First-principles data

Task: estimate the DFT-r2SCAN result for Ti substituting for Nb (11-fold site) in Nb5Si3 (Fmmm) (1 in 20).
Answer: ΔE_sub -0.24 eV

Q: What does DFT-r2SCAN give for Zr substituting for Sc (site 3 of 3) in MgSc5Zn4 (P4/mmm) (1 in 20)?
A: The ΔE_sub is 0.34 eV.

Task: estimate the DFT-HSE06 result for a Sb_Fe center in austenite (iron) (1 in 27).
Answer: ΔE_sub 0.05 eV

Q: What does DFT-HSE06 give for a F_O center in CrSnO2 (R-3m) (1 in 14)?
A: The ΔE_sub is -0.16 eV.

Task: estimate the r²SCAN+rVV10 result for Mn substituting for Ni in TiRuNiAl (F-43m) (1 in 8).
Answer: ΔE_sub 0.03 eV

Task: estimate the SevenNet-l3i5 (machine-learned potential) result for O substituting for N (next to 1 Ti and 5 Zr) in Zr3TiN4 (I4/mmm) (1 in 16).
Answer: ΔE_sub -1.51 eV

Q: What does DFT-r2SCAN give for a Ga_Sn center in YRh5SnP2 (P4/mmm) (1 in 4)?
A: The ΔE_sub is 0.33 eV.

Task: estimate the DFT-PBEsol result for a Pb_Fe center (next to 8 Fe) in Fe11Si5 (Pm-3m) (1 in 22).
Answer: ΔE_sub 3.95 eV

Task: estimate the DFT (LDA) result for a Zn_Al center in Al6Ge5 (R-3c) (1 in 24) (remark: doubtful: it includes the strain energy of another functional's geometry).
Answer: ΔE_sub 0.41 eV

Task: estimate the DFT-HSE06 result for a Ge_N center in aluminum nitride (AlN) (1 in 24) (remark: doubtful: it includes the strain energy of another functional's geometry).
Answer: ΔE_sub 8.91 eV

Q: What does DFT-HSE06 give for vanadium replacing Pt (site 2 of 2) in Hf2Pt2Se3Te5 (P1) (1 in 4) (remark: doubtful: it includes the strain energy of another functional's geometry)?
A: The ΔE_sub is -0.39 eV.

Task: estimate the DFT-HSE06 result for an In_Zn center in Cu2ZnSnSe3Te (Cm) (1 in 4) (remark: doubtful: it includes the strain energy of another functional's geometry).
Answer: ΔE_sub 0.96 eV

Task: estimate the DFT-HSE06 result for a Pt_Ta center (site 2 of 2) in tantalum triselenide (TaSe3) (P21/m) (1 in 8) (remark: doubtful: it includes the strain energy of another functional's geometry).
Answer: ΔE_sub 3.47 eV

Q: What does mBEEF give for a Cl_O center (next to 3 Ge) in ordered Ge0.5Si0.5O2 (Pmmm) (1 in 32) (remark: doubtful: it includes the strain energy of another functional's geometry)?
A: The ΔE_sub is 7.71 eV.

Q: What does DFT (LDA) give for an Au_Pt center in CaYPt2 (Fm-3m) (1 in 16) (remark: doubtful: it includes the strain energy of another functional's geometry)?
A: The ΔE_sub is 0.50 eV.

Q: What does mBEEF give for a K_Hf center in 1T-hafnium ditelluride (1 in 9) (remark: doubtful: it includes the strain energy of another functional's geometry)?
A: The ΔE_sub is 3.14 eV.